formula & case & theory & remark & C_Q (e²qQ/h) of ⁶⁷Zn [MHz] \\
\hline
amorphous InGaZnO₄ cooled from the melt at 270 K/ps & Zn atom (bonded to 4 O; 3.33 Å from the defect) at interstitial H (charge +1; as a hydroxyl; nearest metals In at 2.4 Å, In at 2.6 Å, Zn at 2.8 Å, Zn at 2.8 Å and Ga at 2.8 Å) & LAK on r²SCAN geometries & such values missed their lab check; a learned potential made the glass; the sign means little, as η is near 1 & -23.9 \\